With HSE06 on r2SCAN geometries, we obtain for an O atom (bonded to 1 In and 2 Ga; 3.34 Å from the defect) at an O vacancy (charge +2; the missing O was bonded to 2 Ga and 1 Zn; nearest metals Zn at 2.2 Å, In at 2.5 Å, Ga at 2.7 Å, Ga at 3.0 Å and Zn at 3.2 Å) in amorphous InGaZnO_x (In/Ga/Zn molar ratio 2/3/1) (remark: such values missed their lab check; a learned potential made the glass) a ¹⁷O NMR quadrupolar coupling parameter C_Q of 4.97 MHz.